Calculated properties

## Al2Co3 (P4/mmm)
PBEsol results
largest atomic spin magnetic moment: 1.780 Bohr magnetons